First-principles data

[r2SCAN+rVV10] RbCoGe2O6 [Cmcm]: density = 4.57 g/cm³, energy above competing phases = 8 meV/atom, cohesive energy = 4.93 eV/atom
[DFT-r2SCAN] NaLiTcO4 [#74]: density = 3.82 g/cm³, energy above competing phases = 63 meV/atom, cohesive energy = 4.70 eV/atom
[DFT-r2SCAN] Rb2NaTlF6 [#225]: density = 5.01 g/cm³, energy above competing phases = -26 meV/atom, cohesive energy = 3.67 eV/atom
[DFT-r2SCAN] Bi2Si2O7 [P-421m], no spin: density = 5.84 g/cm³, cohesive energy = 5.20 eV/atom
[r2SCAN+rVV10] KSnBi [#186]: density = 5.34 g/cm³, energy above competing phases = 25 meV/atom, cohesive energy = 2.63 eV/atom
[DFT-r2SCAN] Rh2TiAl [#139]: density = 8.31 g/cm³, cohesive energy = 5.87 eV/atom, states at Fermi level = 0.314 per eV per atom
[DFT-r2SCAN] Ni2InGa2 [#164]: density = 8.17 g/cm³, energy above competing phases = 69 meV/atom, cohesive energy = 3.77 eV/atom, states at Fermi level = 0.30 per eV per atom
[DFT-r2SCAN] PbCdOCl2 [#62]: density = 6.15 g/cm³, cohesive energy = 3.14 eV/atom